1. dissociation of adsorbed CH3CH(CH3)OH into adsorbed CH3CH(CH2)OH and H on F-precovered Rh(111) (9.9 F atoms per nm²), 1.01 nm² cell: harmonic transition-state theory on RPBE//rev-vdW-DF2 (remark: any barrier to entering the layer is left out; may be too fast, as any rise to the separated fragments isn't counted) log10 of the reaction probability per collision from the gas (300 °C, if the layer doesn't block it) -11.9